When an unsupported (100) nanosheet comprising 5 cationic layers of orthorhombic Pbcn-Hf$_{0.5}$Zr$_{0.5}$O$_{2}$ (indexed on a 4.9 × 5.7 × 5.2 Å cell, Hf and Zr in alternate planes, bare) is calculated with r²SCAN+rVV10 (remark: not checked against measurements), the surface stress f along the 5.21 Å cell axis (f > 0 for tension) is -3.68 N/m, the surface stress component perpendicular to the 5.21 Å axis (positive in tension) is -0.62 N/m and the absolute shear surface stress along the 5.21 Å lattice vector is 0.00 N/m. When a free-standing (001) slab of antipolar orthorhombic (Pbca) HfO$_{2}$ with 6 cation layers (indexed on a 10.0 × 5.2 × 5.0 Å cell, bare) is calculated with r²SCAN+rVV10 (remark: not checked against measurements), the surface stress f along the 5.21 Å cell axis (f > 0 for tension) is -1.18 N/m, the surface stress component perpendicular to the 5.21 Å axis (positive in tension) is 1.34 N/m and the absolute shear surface stress along the 5.21 Å lattice vector is 0.01 N/m.